Computed values

Calculations on trigonal InGa3Se3S [P3m1] (-1.2% biaxial strain in the (0001) plane) with SevenNet-l3i5+D3(BJ) (machine-learned potential) yield a volume per atom of 25 Å^3/atom.

Calculations on CsBiZr2O6 [P4/mmm] with MACE-MPA-0+D3(BJ) (machine-learned potential) yield a volume per atom of 15 Å^3/atom.